optB88-vdW gives ZrWSe4 [P2/m] a formation energy of -0.79 eV per atom.
r²SCAN predicts that orthorhombic Cd4SSe3 [No. 47] has a formation energy of -0.67 eV per atom.
r²SCAN predicts that Sc2GeTiO7 [Cm] has a formation energy of -3.20 eV per atom.
PBEsol gives orthorhombic barium zirconium tin oxide BaZrSn2O7 [No. 74] a formation energy of -2.38 eV per atom.
PBEsol predicts that orthorhombic AuAgGa4 intermetallic [No. 31] has a formation energy of -0.10 eV per atom.
PBE+D3(BJ) predicts that monoclinic Ga3In2P2As3 [No. 8] (remark: doubtful: it includes the strain energy of another functional's geometry) has a formation energy of -0.26 eV per atom.
SevenNet-l3i5 (machine-learned potential) predicts that tetragonal titanium chromium nitride Ti4CrN5 [No. 87] has a formation energy of -1.48 eV per atom.
PBE predicts that rhombohedral lithium copper tantalum oxide LiCuTa2O6 [No. 146] has a formation energy of -2.37 eV per atom.
r²SCAN predicts that tetragonal hafnium tungsten oxide HfWO5 [No. 107] (remark: doubtful: it includes the strain energy of another functional's geometry) has a formation energy of -2.79 eV per atom.
PBE predicts that trigonal In3NPAs [No. 156] has a formation energy of 0.03 eV per atom.
PBEsol predicts that rhombohedral zinc phosphide ZnP3 [No. 166] (remark: doubtful: it includes the strain energy of another functional's geometry) has a formation energy of 0.02 eV per atom.
r²SCAN gives trigonal tantalum niobium vanadium nitride Ta2Nb5VN8 [No. 156] a formation energy of -0.91 eV per atom.
PBE gives Fe4Pd7Cu17 [P4/mmm] a formation energy of -0.06 eV per atom.
LDA predicts that Ba2TiVS6 [P-3m1] (remark: doubtful: it includes the strain energy of another functional's geometry) has a formation energy of -1.70 eV per atom.
PBEsol gives tetragonal strontium hafnium tin oxide Sr2HfSnO6 [No. 87] a formation energy of -2.94 eV per atom.
r²SCAN predicts that hexagonal hafnium zirconium niobium nitride Hf2ZrNbN4 [No. 187] has a formation energy of -1.77 eV per atom.
r²SCAN predicts that orthorhombic gallium vanadium sulfide GaVS4 [No. 65] (remark: doubtful: it includes the strain energy of another functional's geometry) has a formation energy of -0.58 eV per atom.
LDA gives Ge2SbGaTe5 [P3m1] (P3m1 order with 30% unlike pairs) (remark: doubtful: it includes the strain energy of another functional's geometry) a formation energy of -0.05 eV per atom.
MACE-MPA-0 (machine-learned potential) predicts that W2TaGeSi5 [Cm] has a formation energy of -0.30 eV per atom.
r²SCAN predicts that rhombohedral indium gallium arsenide In3GaAs4 [No. 160] (remark: doubtful: it includes the strain energy of another functional's geometry) has a formation energy of -0.38 eV per atom.
revTPSS gives tetragonal strontium calcium tin oxide SrCaSn2O6 [No. 123] (remark: doubtful: it includes the strain energy of another functional's geometry) a formation energy of -2.27 eV per atom.
SevenNet-l3i5 (machine-learned potential) gives tetragonal strontium zirconium nickel silicide SrZrNi4Si4 [No. 99] a formation energy of -0.67 eV per atom.
revTPSS predicts that cubic chromium silver telluride Cr2AgTe4 [No. 227] (remark: doubtful: it includes the strain energy of another functional's geometry) has a formation energy of -0.17 eV per atom.
PBE+U predicts that cubic rubidium gadolinium fluoride Rb3GdF6 [No. 225] has a formation energy of -3.51 eV per atom.